DFT results

At the transition-state theory on ωB97M-V//r2SCAN+rVV10 (no better than guessing on published processes) level, the initial uptake of tricarbonyl(trimethylenemethane)ruthenium with no inhibitor on surface pair a-Si₃N₄ (NH₂ at 4.3 nm⁻², NH at 4.3 nm⁻²) versus a-SiO₂ (OH at 4.1 nm⁻²) (precursor at 10 Pa) (remark: r2SCAN+rVV10 missed its lab check on sticking probabilities; first steps on ideal surfaces, not a film's selectivity; one patch of a glass that a learned potential made; the limits are for a further step that takes 1 s or no time; the reference surface relaxed to a lower form; the slab has a lower form; this approach missed its lab check on selectivity) shows a lower limit of log10 of the uptake rate on Si3N4 over that on SiO2 (150 °C) of -6.0, a lower limit of log10 of the uptake rate on Si3N4 over that on SiO2 (250 °C) of -5.3, a lower limit of log10 of the uptake rate on Si3N4 over that on SiO2 (350 °C) of -5.0, a upper limit of log10 of the uptake rate on Si3N4 over that on SiO2 (150 °C) of -4.7, a upper limit of log10 of the uptake rate on Si3N4 over that on SiO2 (250 °C) of -2.6 and a upper limit of log10 of the uptake rate on Si3N4 over that on SiO2 (350 °C) of 0.0.